{"compound": "chlorine-on-oxygen substitutional defect in InGaZnO₄ (amorphous, low density, 5.53 g/cm³)", "system": "charge +1, as a chloride ion, with Cl bonded to Ga at 2.25 Å, In at 2.56 Å", "method": "r²SCAN", "remark": "a learned potential made the glass", "highest harmonic vibrational frequency of the defect atoms (host fixed) [cm^-1]": 320, "atoms-in-molecules (AIM) charge on that chlorine atom [e]": -0.63}
{"compound": "the gas-phase ion-pair formation e⁻ + Ge(SMe)4 → Ge(SMe)3⁺ + SMe⁻ + e⁻", "method": "r2SCAN-D4//ωB97X-D3(BJ)", "remark": "not checked against measurements", "0 K thermochemical limit for the reaction [eV]": 7.49}
{"compound": "cubic nickel monoaluminide (NiAl)", "space_group": "Pm3̄m", "system": "freestanding 0.43 nm thick membrane with (100) surface orientation, made, 3-atomic-layer slab, Al termination on both surfaces, 300 K, current ∥ [011]", "method": "PBEsol on rescaled r2SCAN geometries", "remark": "not checked against measurements", "width-normalized ballistic conductance at ΔEF = -0.2 eV [G₀/nm]": 7.09, "width-normalized ballistic conductance at ΔEF = -0.1 eV [G₀/nm]": 7.96, "width-normalized ballistic conductance at ΔEF = +0.1 eV [G₀/nm]": 8.66, "width-normalized ballistic conductance at ΔEF = +0.2 eV [G₀/nm]": 8.72}
{"compound": "dimerized Si(100) (2×1) fully covered by NH₂/H pairs, one per dimer, with the NH₂ groups in line along one side of the row", "system": "C atom (in C2H4O2; bonded to 2 O and C, and to Si of the surface) of reacted acetic acid (inserted into a surface Si-Si bond), θ = 0.85 nm⁻²", "method": "PBEsol ΔSCF on r2SCAN+rVV10 geometries", "remark": "not checked against measurements; other products may be lower", "C 1s core-level shift (CLS) from the line of C with bonds to 2 O and to C in gas-phase AcOH [eV]": -3.80}